Within r²SCAN on HSE06 geometries, a vacancy–vacancy defect pair (V(Ge)–V(Si)) in zinc-blende Si₀.₅Ge₀.₅ [#216] (an ordered alloy, charge -3, spin 1/2, about C1 symmetry, nucleus: Si with 3 Ge at 2.41 to 2.51 Å, 5.55 Å from the atom with the most spin) (remark: sensitive to the k-mesh) is found to have a Voronoi spin population of the atom of -0.009 electrons.
Within r²SCAN on HSE06 geometries, interstitial Si in 3C-SiC [F-43m] (3C polytype, charge +1, spin 1/2, about Cs symmetry, nucleus: Si with 4 C at 1.80 to 1.93 Å and 1 Si at 2.32 Å, 2.32 Å from the atom with the most spin) (remark: this charge is never the stable one; the state is in doubt) is found to have a Voronoi spin population of the atom of 0.022 electrons.
Si on Hf's site in HfZrO4 [Pc] (polar orthorhombic phase, Hf and Zr in alternate (001) planes, charge -1, spin 1/2, about C1 symmetry, nucleus: Si with 3 O at 1.67 to 1.70 Å, part of the defect and with the most spin) was studied in PBEsol on HSE06 geometries, where its Voronoi spin population of the atom equals 0.549 electrons.
Within hybrid DFT (HSE06), a substitutional Cl dopant in c-Si (charge +2, spin 1/2, about C2v symmetry, nucleus: Si with 4 Si at 2.35 to 2.36 Å, 5.68 Å from the atom with the most spin, mean of 4 alike) is found to have a Voronoi spin population of the atom of 0.009 electrons, a net s-electron spin within the atom's projector augmented-wave sphere of 0.002 electrons and a p contribution to the site's PAW-sphere spin magnetisation of 0.003 electrons.
A B–vacancy defect pair (B(Ge)–V(Ge)) in diamond-cubic Ge [#227] (at the measured lattice, charge 0, spin 1/2, about Cs symmetry, nucleus: Ge with 3 Ge at 2.47 to 2.54 Å, 3.61 Å from the atom with the most spin, mean of 2 alike) was studied in hybrid DFT (HSE06) (remark: sensitive to the k-mesh), where its Voronoi spin population of the atom equals 0.033 electrons, its net s-electron spin within the atom's projector augmented-wave sphere equals 0.009 electrons, its p contribution to the site's PAW-sphere spin magnetisation equals 0.007 electrons and its d-orbital spin population in the atom's PAW sphere equals 0.002 electrons.
A C–H defect pair (C(O)–Hᵢ) in monoclinic Ga₂O₃ (charge 0, spin 1/2, on the O site with 3 Ga at a mean 1.91 Å, about Cs symmetry, nucleus: Ga with 4 O at 1.83 to 1.87 Å, 3.51 Å from the atom with the most spin, mean of 2 alike) was studied in r²SCAN on HSE06 geometries (remark: this charge is never the stable one), where its Voronoi spin population of the atom equals -0.001 electrons.
Within hybrid DFT (HSE06), a substitutional W impurity at the Ti site in rutile TiO₂ (charge +1, spin 1/2, about D2h symmetry, nucleus: W with 6 O at 1.91 to 1.98 Å, part of the defect and with the most spin) is found to have a Voronoi spin population of the atom of 0.659 electrons, a net s-electron spin within the atom's projector augmented-wave sphere of 0.052 electrons, a p contribution to the site's PAW-sphere spin magnetisation of 0.002 electrons and a d-orbital spin population in the atom's PAW sphere of 0.652 electrons.
Within DD-PBE0 on HSE06 geometries, a vacancy of As next to interstitial H in zinc-blende GaAs [F-43m] (charge +1, spin 1/2, about Cs symmetry, nucleus: Ga with 4 As at 2.45 to 2.47 Å, 4.09 Å from the atom with the most spin, mean of 2 alike) (remark: this charge is never the stable one) is found to have a Voronoi spin population of the atom of 0.019 electrons.
C on N's site next to C on Si's site in beta-Si3N4 [P63/m] (charge +2, spin 1/2, on the N site with 3 Si at a mean 1.73 Å, about Cs symmetry, nucleus: Si with 4 N at 1.71 to 1.74 Å, 2.78 Å from the atom with the most spin, mean of 2 alike) was studied in r²SCAN on HSE06 geometries, where its Voronoi spin population of the atom equals 0.022 electrons.
A F–vacancy defect pair (F(O)–V(Si)) in sinoite (Si₂N₂O) (charge -1, spin 1, about C1 symmetry, nucleus: Si with 1 O at 1.62 Å and 3 N at 1.68 to 1.74 Å, 1.68 Å from the atom with the most spin) was studied in r²SCAN on HSE06 geometries, where its Voronoi spin population of the atom equals 0.003 electrons.
Within r²SCAN on HSE06 geometries, a substitutional Co impurity at the Hf site in baddeleyite-type HfO₂ (charge +2, spin 3/2, about C1 symmetry, nucleus: Hf with 7 O at 2.02 to 2.30 Å, 3.85 Å from the atom with the most spin) (remark: a lower, rearranged state exists; the ground state is unsure) is found to have a Voronoi spin population of the atom of -0.020 electrons.
Within r²SCAN on HSE06 geometries, a substitutional Cl dopant in C [#227] (charge 0, spin 3/2, about C2v symmetry, nucleus: C with 4 C at 1.52 to 1.55 Å, 2.3 Å from the atom with the most spin, mean of 2 alike) (remark: the ground state is unsure) is found to have a Voronoi spin population of the atom of 0.022 electrons.